DFT results

1. NiCoSn8 (C222): PET-OMat-S (machine-learned potential) K0 53 GPa
2. Mg2GeTe4 (I-42m), on the lattice of Mg2SiTe4: WC calculated band gap Eg 0.79 eV
3. HfNb3Co8Cu4 (Pm-3m), using the HfNb3Co8Al4 cell parameters: PBEsol+DMFT largest persistent d-electron local moment in the paramagnet 0.171 μB, largest instantaneous d-shell magnetic moment 1.738 μB, effective mass enhancement 1.435
4. Ba6Tc2N6O (R-3): PET-OMat-S (machine-learned potential) (remark: without LO-TO splitting) maximum zone-center phonon frequency (no LO-TO splitting) 754 cm-1
5. AuAg4CuSn4 (Pm): PBEsol minimum distance from Au to its nearest neighbors 2.757 Å, largest Au–ligand distance in the first coordination shell 3.118 Å
6. Ti3CrC4 (R-3m): SevenNet-0 (machine-learned potential) (remark: without LO-TO splitting) maximum zone-center phonon frequency (no LO-TO splitting) 681 cm-1
7. AgCu2Cl4 (P-42m), P = 1 GPa: r²SCAN lattice constant a 5.170 Å, cell parameter along the c axis 5.902 Å, D_calc 3.966 g/cm³, average nearest-neighbor distance 2.308 Å, minimum distance from Cl to its nearest neighbors 2.272 Å, largest Cl–ligand distance in the first coordination shell 2.527 Å
8. Nb2CoCu (I4/mmm), +3% strain along the [110] axis, no transverse cell relaxation: r²SCAN+rVV10 calculated band gap Eg 0.00 eV
9. mercurous fluoride (F-43m): r²SCAN+D3(BJ) formation energy from the elements -0.88 eV atom⁻¹; vs expt.: Hg2F2 (I4/mmm): formation enthalpy = -485 kJ/mol (298 K)
10. magnesium indium telluride (Ama2): v2-sregTM harmonic mean of the directional hole effective masses 0.525 mₑ
11. Ti2Au4Cd3 (P-3m1): WC density of states N(E) averaged over approximately EF ± 0.2 eV 0.664 states/eV per atom
12. TiWMoCo (Imm2), +0.5% uniaxial strain along [010]: PBEsol magnetization M 0.26 Bohr magnetons per atom
13. InZnVF6 (P312), spins ferromagnetic: r²SCAN lattice constant a 5.356 Å, cell parameter along the c axis 5.803 Å, D_calc 3.975 g/cm³, average nearest-neighbor distance 2.049 Å
14. Ag4Co (Ibam): EAM (force field) mean atomic volume 16.6 Å^3/atom
15. PdPbBr6 (R-3m): HSE06 calculated direct gap Eg,dir 0.877 eV
16. VMnCoNi (Pmmm): LDA softest optical mode frequency at q = 0 (negative if unstable) 196.3 cm-1